DFT results

WAl [Cmcm] / WC / mean density of states in a window of roughly ±0.2 eV centred on EF 0.620 states/eV per atom / mean magnitude of the group velocity on the Fermi surface 3.935 10⁵ m/s